cubic zinc sulfide (110) grown on cubic indium arsenide (110) was studied in r2SCAN+rVV10 with HSE06 band edges, where its ΔE_v (ZnS relative to InAs) equals -1.43 eV and its ΔE_c (ZnS relative to InAs) equals 1.69 eV.
F-43m BeTe(110) on Fd-3m La2Hf2O7(110) was studied in r2SCAN+rVV10 with HSE06 band edges, where its ΔE_v (BeTe relative to La2Hf2O7) equals 3.19 eV and its ΔE_c (BeTe relative to La2Hf2O7) equals -0.33 eV.
Within r2SCAN+rVV10 with HSE06 band edges, cubic iridium triphosphide (110) grown on cubic lithium selenide (110) is found to have a ΔE_v (IrP3 relative to Li2Se) of 2.43 eV and a ΔE_c (IrP3 relative to Li2Se) of -0.55 eV.
Within r2SCAN+rVV10 with HSE06 band edges, Pnma Sb2S3(101) on Fm-3m LiF(100) is found to have a ΔE_v (Sb2S3 relative to LiF) of 3.29 eV and a ΔE_c (Sb2S3 relative to LiF) of -6.78 eV.
tetragonal silver aluminum sulfide (110) grown on tetragonal zinc germanium phosphide (110) was studied in r2SCAN+rVV10 with dielectric-dependent hybrid r2SCAN band edges (remark: not checked against measurements), where its ΔE_v (AgAlS2 relative to ZnGeP2) equals -1.49 eV and its ΔE_c (AgAlS2 relative to ZnGeP2) equals 0.44 eV.
orthorhombic copper zinc silicon sulfide (010) grown on monoclinic niobium pentoxide (001) was studied in r2SCAN+rVV10 with HSE06 band edges, where its ΔE_v (Cu2ZnSiS4 relative to Nb2O5) equals 3.00 eV and its ΔE_c (Cu2ZnSiS4 relative to Nb2O5) equals 1.59 eV.
P63/mmc MoS2(0001) on Pmc21 AlInN2(010) [wurtzite (10-10)] was studied in r2SCAN+rVV10 with HSE06 band edges, where its ΔE_v (MoS2 relative to AlInN2) equals 0.14 eV and its ΔE_c (MoS2 relative to AlInN2) equals -0.93 eV.
monoclinic Bi2Se3O10(100) grown on orthorhombic Y3GaO6(110) was studied in r2SCAN+rVV10 with HSE06 band edges, where its ΔE_v (Bi2Se3O10 relative to Y3GaO6) equals -0.82 eV.
P63/mmc InSe(0001) on R-3m NaTmS2(0001) was studied in r2SCAN+rVV10 with HSE06 band edges (remark: 4f levels left out), where its ΔE_v (InSe relative to NaTmS2) equals -1.21 eV and its ΔE_c (InSe relative to NaTmS2) equals -3.25 eV.
Within r2SCAN+rVV10 with HSE06 band edges, cubic boron arsenide (110) grown on tetragonal lanthanum oxyfluoride (100) is found to have a ΔE_v (BAs relative to LaOF) of 1.02 eV and a ΔE_c (BAs relative to LaOF) of -3.62 eV.
P-3m1 SrMg2Sb2(0001) on R-3m RbErS2(0001) was studied in r2SCAN+rVV10 with HSE06 band edges (remark: 4f levels left out), where its ΔE_v (SrMg2Sb2 relative to RbErS2) equals -0.94 eV and its ΔE_c (SrMg2Sb2 relative to RbErS2) equals -2.81 eV.
Within r2SCAN+rVV10 with HSE06 band edges, Fd-3m MgSc2S4(110) on F-43m BP(110) is found to have a ΔE_v (MgSc2S4 relative to BP) of -0.85 eV and a ΔE_c (MgSc2S4 relative to BP) of -0.20 eV.
Within r2SCAN+rVV10 with HSE06 band edges, rhombohedral CaSnF6(01-12) grown on tetragonal HgCdTe2(100) [zincblende (110)] is found to have a ΔE_v (CaSnF6 relative to HgCdTe2) of -6.19 eV and a ΔE_c (CaSnF6 relative to HgCdTe2) of 1.35 eV.
Within r2SCAN+rVV10, I-42d AgGaS2(110) on I-42d AgAlS2(110), fit 2 (remark: not checked against measurements) is found to have a ΔE_v (AgGaS2 relative to AgAlS2) of 0.28 eV and a ΔE_c (AgGaS2 relative to AgAlS2) of -0.66 eV.
Within r2SCAN+rVV10 with HSE06 band edges, rhombohedral RbHoS2(10-14) grown on cubic HfPdSn(110) (remark: 4f levels left out) is found to have a ΔE_v (RbHoS2 relative to HfPdSn) of -2.33 eV and a ΔE_c (RbHoS2 relative to HfPdSn) of 0.25 eV.
rhombohedral SrNiF6(11-20) grown on trigonal tellurium(10-10) was studied in r2SCAN+rVV10 with HSE06 band edges, where its ΔE_v (SrNiF6 relative to Te) equals -3.67 eV and its ΔE_c (SrNiF6 relative to Te) equals -0.24 eV.